Computed values

Q: What does r2SCAN+rVV10 give for the reaction [C2H2N3]* + HfCl4 → Cl* + [C2H2N3]HfCl3* at a full inhibitor layer of 1,2,4-triazole (bound by triazole + OH* → C2H2N3* + H2O; 4.2 per nm²) on amorphous HfO2 with 6.7 OH per nm² (1.19 nm² cell) (remark: not checked against measurements; one patch of a glass that a learned potential made)?
A: The reaction energy (from the separated reactants to the adsorbed products) is -1.47 eV.